Compound; Space group; Theory; Volume per atom [Å³/atom]
Sr2Cu2Sn3; Cmcm; DFT (r2SCAN); 25.3
CoAl2Si2; C2/m; DFT (r2SCAN); 13.9
Li3TiF8; Cmcm; DFT (r2SCAN); 11.3
CoMoZr2; P4/mmm; DFT (r2SCAN); 17.6
C10H8HgI2N2S2; C2/c; r2SCAN+rVV10; 15.3
Br5Ce4Mn; C2/m; r2SCAN+rVV10; 32.6
MoNb14Ta; P4/mmm; DFT (r2SCAN); 17.9
F6LiRbRu; P312; DFT (r2SCAN); 16.3
BaNiS3Zr; Cmcm; DFT (r2SCAN); 20.7
Ti3Pd4As4; Pm; DFT (r2SCAN); 16.7
CoIrRh2; Cm; DFT (r2SCAN); 13.3
La2MgY2; C2/m; DFT (r2SCAN); 33.4